Crystal & Space group & Case & Method & Remark & Result \\
\hline
Cu2ScAl & Fm-3m & - & TASK & not checked against measurements & Fermi surface area (both spin channels included) 24.6 Å⁻²; Fermi velocity averaged over the Fermi surface 7.18 ×10⁵ m/s; g(E_F), electronic density of states per atom at the Fermi level 0.342 states/(eV atom) \\
amorphous In-Ga-Zn-O (In:Ga:Zn = 2:1:1) & - & O atom (bonded to 3 In; 2.71 Å from the defect) at an O vacancy holding one H (charge -1; as H on metal; the missing O was bonded to 2 In and 2 Zn; nearest metals Zn at 1.5 Å, Zn at 2.1 Å, In at 2.5 Å, In at 2.5 Å and In at 2.9 Å) & LAK on r2SCAN geometries & such values missed their lab check; a learned potential made the glass; it may ionize in a larger cell; metals trap two of the electrons, and in HSE06 such forms are almost never as stable as charge +1; includes a lasting rearrangement of the glass & C_Q(¹⁷O) 4.84 MHz \\